Calculated properties

Calculations on Y_Zr in hafnium zirconate (space group #115) (substituted fraction x = 1/4) with PBEsol yield a substitution energy of 2.2 eV.

Calculations on Ga substituting for Si (site 1 of 2) in HfSiC2 (space group P3m1) (1 in 8) with PBE yield a substitution energy of 1.8 eV.

Calculations on Cl_S (next to 3 Be and 1 Zn) in BeZnS₂ (space group #156) ((0001)-oriented, in-plane biaxial strain of -3%, 1 of 18 sites doped) with PET-OMat-S (machine-learned potential) yield a substitution energy of 0.9 eV.

Calculations on Br_S in a sheet of InGaSSe (substituted fraction x = 1/9) with PBEsol (remark: doubtful) yield a substitution energy of 0.8 eV.

With PBE, we obtain for Ga_Zn in PdZnAl₄ (space group #23) ((100)-oriented, in-plane biaxial strain of -1.2%, 1 of 4 sites doped) a substitution energy of 0.2 eV.

Calculations on Hf_Re in TaRe₂ (space group #139) (substituted fraction x = 1/18) with vdW-DF (remark: doubtful: it includes the strain energy of another functional's geometry) yield a substitution energy of -0.8 eV.

With PET-MAD-S 1.6+D3(BJ) (machine-learned potential), we obtain for Pb_Sb in trigonal antimony(III) iodide (substituted fraction x = 1/8) a substitution energy of -0.9 eV.

With vdW-DF, we obtain for Sn_Al in ScAlAs₂ (space group #166) (substituted fraction x = 1/7) (remark: doubtful: it includes the strain energy of another functional's geometry) a substitution energy of 1.2 eV.

Calculations on Hf_Ac in Ac₃In (space group #194) (substituted fraction x = 1/18) with PET-OMat-S (machine-learned potential) yield a substitution energy of 1.2 eV.

With PET-OMat-S (machine-learned potential), we obtain for Se substituting for Br in Cs2IBr (space group I4/mmm) (under -0.8% of biaxial strain in the (001) plane, 1 in 8) a substitution energy of 2.5 eV.

Calculations on Ag_Zn in ilmenite-type zinc metagermanate (substituted fraction x = 1/8) with PET-OMat-S+D3(BJ) (machine-learned potential) yield a substitution energy of 3.7 eV.

With PW91, we obtain for P_N (next to 4 Nb and 2 Ta) in TaNbN₂ (space group #25) (substituted fraction x = 1/16) (remark: doubtful: it includes the strain energy of another functional's geometry) a substitution energy of 3.1 eV.

Calculations on In_Ge (next to 4 Ge) in Ge₃Si (space group #160) (substituted fraction x = 1/21) with SevenNet-l3i5 (machine-learned potential) yield a substitution energy of 0.6 eV.

Calculations on Si_Ga in InGa₂N₃ (space group #119) (+2% biaxial strain in the (001) plane (indexed on the ordered cell), 1 in 10) with PBEsol yield a substitution energy of -0.7 eV.

With PET-OMat-S (machine-learned potential), we obtain for Cu_Pd in PdCoSi₄ (space group #123) (substituted fraction x = 1/4) a substitution energy of 1.2 eV.

Calculations on La_Hf (site 2 of 2) in Hf₂GeSiO₈ (space group #5) (substituted fraction x = 1/4) with PET-OMat-S (machine-learned potential) yield a substitution energy of 3.0 eV.

With PBE+D3, we obtain for Bi_Se in In₄TeSeS₂ (space group #156) (substituted fraction x = 1/4) (remark: doubtful: it includes the strain energy of another functional's geometry) a substitution energy of 1.9 eV.

With PBEsol, we obtain for Pt_Co (site 2 of 2) in MgCo₂ (space group #194) (substituted fraction x = 1/24) a substitution energy of -1.1 eV.

Calculations on Br_Se in SnGe₂SeTe₂ (space group #156) (substituted fraction x = 1/4) with optB88-vdW (remark: doubtful: it includes the strain energy of another functional's geometry) yield a substitution energy of 0.2 eV.

With PBEsol, we obtain for La_Zr in ZrSnS₂Te₂ (space group #156) (substituted fraction x = 1/4) (remark: doubtful: it includes the strain energy of another functional's geometry) a substitution energy of -0.4 eV.

Calculations on Sb substituting for Se in In2SeS (space group P-6m2) (1 in 8) with PET-OMat-S+D3(BJ) (machine-learned potential) yield a substitution energy of 1.9 eV.

With r²SCAN, we obtain for Cs_Ba in barium boride (space group #221) (substituted fraction x = 1/4) (remark: doubtful) a substitution energy of 4.3 eV.

Calculations on C substituting for N (site 4 of 4) in ScInGa2N4 (space group Pm) (1 in 16) with MACE-MPA-0 (machine-learned potential) yield a substitution energy of 2.4 eV.

With PBE+D3, we obtain for Ca_Sr (next to 5 P and 1 Sn) in Sr₄Sn₂BiSbP₄ (space group #42) (substituted fraction x = 1/8) (remark: doubtful: it includes the strain energy of another functional's geometry) a substitution energy of 0.1 eV.

With MACE-MPA-0 (machine-learned potential), we obtain for Cd_Bi in a sheet of SnBiSbSe₄ (substituted fraction x = 1/4) a substitution energy of -0.1 eV.

With PET-OMat-S (machine-learned potential), we obtain for Br_Te (site 2 of 4) in TaW₃Se₄Te₄ (space group #156) (substituted fraction x = 1/12) (remark: doubtful: it includes the strain energy of another functional's geometry) a substitution energy of 0.4 eV.

Calculations on Se_As (site 2 of 4) in Ga₅As₄Sb (space group #8) (substituted fraction x = 1/12) with PET-MAD-S 1.6 (machine-learned potential) yield a substitution energy of 0.1 eV.

Calculations on Cl substituting for B in AlB2-type ZrB2 (space group P6/mmm) (1 in 16) with SevenNet-0 (machine-learned potential) yield a substitution energy of 4.3 eV.

Calculations on O_N in ScInN₂ (space group #166) (in-plane biaxial strain of +1.2%, (0001) orientation (pseudocubic {111}), 1-in-14 substitution) with PBEsol yield a substitution energy of -1.8 eV.

With optB88-vdW, we obtain for As_Se (site 1 of 3) in NbWSSe₃ (space group #156) (substituted fraction x = 1/12) (remark: doubtful: it includes the strain energy of another functional's geometry) a substitution energy of 1.8 eV.

With MACE-MPA-0 (machine-learned potential), we obtain for Cd_Ga in In₃GaSbP₃ (space group #160) (substituted fraction x = 1/4) a substitution energy of 0.3 eV.

With MACE-MPA-0 (machine-learned potential), we obtain for Al substituting for Si (6-fold site) in Ge2SiN4 (space group R3m) (1 in 4) a substitution energy of -0.7 eV.